compound; space group; system; theory; remark; result
Sc2InAlN4; P4mm; +1.5% biaxial strain in the (001) plane; r²SCAN; -; mean atomic volume 11.3 Å3/atom
V2CSn MAX phase; -; -; GGA-PBEsol; -; "electronic DOS in a window of about ±0.2 eV centered on the Fermi energy 0.740 states/eV per atom; modulus of rigidity (Hill average) 82.39 GPa; VRH Young's modulus 208.4 GPa; C11 232.4 GPa; C12 59.38 GPa; C13 127.0 GPa"
Ru2GeZn; P4/mmm; -; PET-OMat-S (machine-learned potential); -; formation energy per atom -0.09 eV atom⁻¹
SnHf2; Cmmm; +2% equibiaxial strain in (100); HSE; -; theoretical bandgap energy 0.00 eV
In2Al5As4Sb3; R3m; -; PET-MAD-S 1.6 (machine-learned potential); without LO-TO splitting; maximum zone-center phonon frequency (no LO-TO splitting) 368 cm^-1
ScMnPb; P63/mmc; -; PBEsol+SOC; -; "electronic DOS in a window of about ±0.2 eV centered on the Fermi energy 1.027 states/eV per atom; largest atomic spin magnetic moment 3.318 μB; maximum magnitude of the site-projected orbital moment 0.046 μB"
TaZr2B6; P6/mmm; -; SevenNet-0 (machine-learned potential); -; mean atomic volume 9.9 Å3/atom
Sc3Ca; P-6m2; -; GGA-PBEsol; -; mean atomic volume 26.6 Å3/atom
GaCd2CuS4; I-4; -; HISS; -; effective mass of electrons 0.19 mₑ
TiAlSi; Cmcm; on the lattice of TiGaSi; r²SCAN+SOC; -; electronic DOS in a window of about ±0.2 eV centered on the Fermi energy 0.491 states/eV per atom
SnCaSr2Te3Se; Pm; -; r²SCAN; doubtful; effective mass of electrons 0.41 mₑ
epsilon-Ag3Sn; Pmmn; -1.5% uniaxial strain along [010]; HISS; doubtful; electronic DOS in a window of about ±0.2 eV centered on the Fermi energy 0.208 states/eV per atom
BeKAs; P-6m2; -; PET-MAD-S 1.6+D3(BJ) (machine-learned potential); -; formation energy per atom -0.55 eV atom⁻¹
CsGeH3; R3m; -; HSE; -; effective mass of electrons 0.63 mₑ
MgZnSe2; R3m; -1.5% biaxial strain in the (0001) plane; SOGGA11-X; -; theoretical bandgap energy 4.65 eV
Au5Ti; Cmmm; -; EAM (force field); -; mean atomic volume 17.3 Å3/atom